Calculated properties

We ran PBEsol on HSE06 geometries on the Sc_{Al}-Be_{Al} complex in wurtzite AlN (charge 0, spin 1/2, about C1 symmetry, nucleus: Al with 4 N at 1.87 to 1.90 Å, 1.88 Å from the atom with the most spin, the higher in isotropic coupling's size of 2 such) and found that its quadrupole coupling constant CQ(²⁷Al) is 4.78 MHz and its site spin magnetisation (Voronoi-cell integration) is 0.000 electrons.